According to DFT-r2SCAN, a (100)-oriented surface of Cu2ZnSnTe2Se2 (space group #1) has a surface energy of 0.40 J/m2.
According to DFT-PBEsol, a (21-31)-oriented surface of Ti6Si2B (space group #189) has a surface energy of 2.61 J/m2.
At the DFT-r2SCAN level, the (1-11) surface of KCu2AsS3 (space group P-1) shows a surface energy of 0.32 J/m2.
According to DFT-r2SCAN, a (101)-oriented surface of LuAcO3 (space group #62) has a surface energy of 1.40 J/m2.
According to r2SCAN+rVV10, a (130)-oriented surface of SrCuScTe3 (space group #63) has a surface energy of 0.53 J/m2.
According to r2SCAN+rVV10, a (010)-oriented surface of La2Ga2Si (space group #63) has a surface energy of 0.73 J/m2.
At the DFT-r2SCAN level, a (001)-oriented surface of ScZr2N2 (space group #71) shows a surface energy of 1.92 J/m2.
According to r2SCAN+rVV10, a (111)-oriented surface of SrPtSi2 (space group #63) has a surface energy of 1.18 J/m2.
According to DFT-r2SCAN, a (01-12)-oriented surface of Lu2Co3Al (space group #166) has a surface energy of 1.78 J/m2.
According to DFT-PBEsol, a (114)-oriented surface of niobium monophosphide (NbP) (space group #109) has a surface energy of 2.66 J/m2.
At the r2SCAN+rVV10 level, a (11-3)-oriented surface of NaMnCl4 (space group #15) shows a surface energy of 0.24 J/m2.
At the r2SCAN+rVV10 level, a (001)-oriented surface of TlIn5Se7 (space group #11) shows a surface energy of 0.34 J/m2.